Q: What does ωB97M-V/SMD//B3LYP-D4 give for the aqueous cleavage of the Sb-O bond of Sb(OH)2-OSb(OH)2 (a cluster model of the native oxide of a III-V compound of Sb) by acid hydrolysis with H3O⁺ (3 further explicit waters, etchant at 1 mol/L, associative path) (remark: this method missed its lab check; probably too high, as the hydronium must stay beside the bond)?
A: The Gibbs energy of the product complex relative to the separated reactants (25 °C) is 24.5 kJ/mol.